Computed values

compound & space group & system & method & remark & result \\
\hline
Ta3WMo & C2/m & - & DFT-HSE06 & - & DOS near E$_{F}$ (about ±0.2 eV) 0.629 states/eV per atom \\
Ru2CoAl3 & Fmmm & Pt substituting for Al (next to 2 Co and 6 Ru), 1 in 12 & DFT (LDA) & doubtful: it includes the strain energy of another functional's geometry & ΔE$_{sub}$ 1.62 eV \\
Ca₂CoCuO₄ & Cmmm, no. 65 & - & DFT-PBEsol & - & net magnetization 0.30 μB/atom \\
AlGa$_{4}$In$_{3}$Sb$_{8}$ & Cm & Al$_{Ga}^{×}$ defect (site 3 of 4), 48-atom supercell, referenced to the pure elements & PET-OMat-S+D3(BJ) (machine-learned potential) & - & defect formation enthalpy ΔH$_{f}$ 0.06 eV \\
BaSb$_{2}$B$_{2}$O$_{7}$ & R32 & - & vdW-DF3-opt1 & - & directional harmonic mean hole mass ⟨1/m$_{h}$*⟩⁻¹ 1.144 m0 \\
Cs2PdAuO4 & Amm2 & - & DFT-r2SCAN & - & formation energy from the elements -0.91 eV per atom \\
NiRh$_{7}$ & Immm & - & DFT-PBEsol & - & DOS near E$_{F}$ (about ±0.4 eV) 1.449 states/eV per atom; spin polarization near the Fermi level -1.09 %; maximum site-projected spin moment 0.794 μ_B \\
TiRb$_{2}$F$_{5}$ & Immm & - & MACE-MPA-0 (machine-learned potential) & - & volume 19.4 Å3/atom \\
Ag$_{2}$TeI$_{4}$ & I4/m & - & DFT-PBEsol & without LO-TO splitting & highest Γ-point phonon frequency 144 cm-1 \\
Sn$_{2}$Ge$_{6}$S$_{4}$TeSe$_{3}$ & Cm & - & DFT-PBEsol & - & alloy formation enthalpy from the R3m parent compounds SnGe$_{3}$S$_{2}$Se$_{2}$ and SnGe$_{3}$S$_{2}$Te$_{2}$ 5.102 meV per atom \\
Fe$_{6}$MgP$_{4}$ & P$\bar{6}$m2 & - & DFT-r2SCAN & - & cell length a 6.529 Å; cell length c 3.328 Å \\
W$_{4}$TaZr & P6$_{3}$mc & - & DFT-HSE06 & - & theoretical E$_{gap}$ 0.00 eV \\
AlGa$_{7}$As$_{7}$Sb & R3m & Vac$_{Ga}^{×}$ defect (site 2 of 7), 48-atom supercell, referenced to the pure elements & DFT-PBEsol & - & defect formation enthalpy ΔH$_{f}$ 1.25 eV \\
ordered Hg$_{0.75}$Zn$_{0.25}$S & P$\bar{4}$3m & Vac$_{S}^{×}$ defect, 32 atoms/cell & DFT-r2SCAN & - & mean outward relaxation of the nearest neighbours around the defect -0.319 Å; largest displacement of a host atom 0.661 Å \\
Al$_{8}$Fe$_{5}$ & I$\bar{4}$3m & Ti$_{Fe}$ defect (12-fold site), on 1 of 10 sublattice sites & HSE03 & - & DOS near E$_{F}$ (about ±0.4 eV) 0.300 states/eV per atom; spin polarization near the Fermi level -13.16 %; total spin moment per cell 21.69 μ_B; maximum site-projected spin moment 2.964 μ_B \\
Al$_{6}$GaP$_{6}$Sb & Cm & Hg$_{Al}$ defect (site 4 of 6), on 1 of 18 sublattice sites & DFT-HSE06 & - & theoretical energy gap between occupied and unoccupied states 0.000 eV \\